HfMo₂N₄V in Pmm2, in the unit cell of HfZrMo₂N₄ by DFT-r2SCAN => density of states within about 0.2 eV of the Fermi level 0.373 states/eV per atom
Ge₃Si₃TaW₂ in Cm by r²SCAN+SOC => density of states within about 0.2 eV of the Fermi level 0.233 states/eV per atom
O₆Pb₂TaTi in P4/mmm by rev-vdW-DF2 => density of states within about 0.2 eV of the Fermi level 0.304 states/eV per atom
MoN₄Nb₂Ti in P3m1 by DFT-r2SCAN => density of states within about 0.2 eV of the Fermi level 0.371 states/eV per atom